Simulation summary

compound  space group  system  method  remark  result
Sc2CuAl3  P3m1, #156  -  DFT (r2SCAN)  -  density of states within about 0.4 eV of the Fermi level 0.535 states/eV per atom
ordered Cs0.5Rb0.5Mg0.5Cd0.5Sb  Pmm2, #25  1 + 1 superlattice  DFT (r2SCAN)  -  mean distance from Cd to its 4 nearest neighbours 2.961 Å
TaNbCSe2  -  free-standing 2D crystal, two layers, parallel, Se over Se  rev-vdW-DF2  doubtful  work function 5.20 eV
SnPbTe2  P4/mmm, #123  1 + 1 superlattice  hybrid DFT (HSE06)  -  volume 33.4 Å³/atom
Cd2Ti4SiC  P2/m, #10  1 + 1 superlattice  PET-OMAD-S (machine-learned potential)  -  shear modulus (Hill average) 33.09 GPa; Young's modulus (Hill average) 87.81 GPa; Poisson's ratio (Hill average) 0.327; longitudinal speed of sound in a polycrystal 4.747 km/s; transverse speed of sound in a polycrystal 2.408 km/s; elastic Debye temperature 315.0 K
SiGeO4  P21  4 + 4 superlattice  hybrid DFT (HSE06)  -  mean electron mass 0.70 m_e
rutile RuO2  -  -  SCAN  -  density of states within about 0.4 eV of the Fermi level 0.584 states/eV per atom
PtAuNiGa  P4/nmm, #129  1 + 1 superlattice  HSE03  -  calculated band gap 0.00 eV
KNaTe  P4/nmm, #129  -  PET-MAD-S 1.6 (machine-learned potential)  -  elastic constant C44 10.05 GPa; highest zone-centre vibration of the computed cell 193.9 cm⁻¹; Poisson's ratio (Hill average) 0.256; longitudinal speed of sound in a polycrystal 3.263 km/s; transverse speed of sound in a polycrystal 1.869 km/s; elastic Debye temperature 189.8 K
Cu3Ni3C2  R32, #155  1 + 1 superlattice  PET-OMat-S (machine-learned potential)  -  elastic Debye temperature 418.7 K
Cd3S2Se  Cc  -  r2SCAN+rVV10  -  onset of strong absorption (10 per μm) 2.992 eV; reflectance at 589 nm 19.31 %; refractive index at 589 nm 2.543; extinction coefficient at 589 nm 0.231; refractive index at 193 nm 2.153; extinction coefficient at 193 nm 1.737
ordered Mg0.5Zn0.5S  P3m1, #156  2 + 2 superlattice  DFT (r2SCAN)  -  bulk modulus 68 GPa
MgMnW2O8  P2, #3  1 + 1 superlattice  r2SCAN+rVV10  not the ground state; doubtful  hole mass (harmonic mean over directions) 2.222 m_e
InHSe  P-1, #2  -  r2SCAN+D3(BJ)  -  volume 24.5 Å³/atom
LaPtGe2  Cmcm  -  optB86b-vdW  doubtful: it includes the strain energy of another functional's geometry  energy of formation -0.96 eV/atom
NiHgGa  P42/mmc  -  PBEsol+DMFT  -  largest lasting moment of a d shell in the paramagnet 0.049 μB; largest instantaneous moment of a d shell 0.955 μB; mass enhancement of the quasiparticles 1.189
ordered Zr0.5Ti0.5Co2  F-43m, #216  -  DFT (PBEsol)  -  Poisson's ratio (Hill average) 0.291; longitudinal speed of sound in a polycrystal 6.579 km/s; transverse speed of sound in a polycrystal 3.573 km/s; elastic Debye temperature 512.2 K
MgCu2SnSe4  P-42m, #111  -  DFT (PBEsol)  -  energy of formation -0.49 eV/atom
La4MgAgPb2  P4/mmm  1 + 1 superlattice  AM05  -  volume 29.6 Å³/atom
ordered GeAs0.5P0.5  Aem2, #39  2 + 2 superlattice  PET-OMat-S (machine-learned potential)  -  bulk modulus 65 GPa
Sc4SbAsS2  R-3m  1 + 1 superlattice  DFT (LDA)  -  density of states within about 0.4 eV of the Fermi level 0.446 states/eV per atom
TiTe  P-6m2, #187  -  PET-MAD-S 1.6 (machine-learned potential)  -  energy of formation -0.72 eV/atom
ordered HfFeIrAl0.5Ga0.5  P-4m2, #115  1 + 1 superlattice  hybrid DFT (HSE06)  -  energy of formation -0.66 eV/atom
Cu3Ru3Ir2  P-3m1, #164  2 + 2 superlattice  DFT (r2SCAN)  -  density of states within about 0.4 eV of the Fermi level 0.801 states/eV per atom